When an In atom (bonded to 6 O at 2.08 to 2.38 Å) in amorphous In-Ga-Zn-O (In:Ga:Zn = 2:1:1) (quenched, defect-free, sample ID 1) is calculated with r2SCAN with semicore states (remark: such values missed their lab check, which had only other elements; a learned potential made the glass), the C_Q(¹¹⁵In) is 232 MHz.